IrAsTe in P21/c; DFT (r2SCAN); volume: 20.7 Å³ per atom
Pt2In3Ga in Pn-3m; N12; volume: 20.7 Å³ per atom
Mg6PtAg2 in P-3m1; DFT (r2SCAN); volume: 18.6 Å³ per atom
La3Li3Bi2Sb2 in I-4, no. 82; DFT (r2SCAN); volume: 26.2 Å³ per atom
Ge9C in R3m; DFT (r2SCAN); volume: 20.7 Å³ per atom
RbAu2AsS4 in I222, no. 23; GAM; volume: 29.4 Å³ per atom
RbBeI3 in C2/m, no. 12; PET-OMAD-S (machine-learned potential); volume: 37.5 Å³ per atom
Zr2B in C2/m; mBEEF; volume: 16.7 Å³ per atom
YPd2Zn4 in P42/mnm, no. 136; DFT-PBEsol; volume: 16.3 Å³ per atom
Sr2SiF8 in C2/m, no. 12; hybrid DFT (HSE06); volume: 14.4 Å³ per atom
Yb3AgHg2Ge3 in Amm2, no. 38; DFT-PBEsol; volume: 21.0 Å³ per atom
SrMg5Te2Se4 in C2, no. 5; PET-OMAD-S+D3(BJ) (machine-learned potential); volume: 22.6 Å³ per atom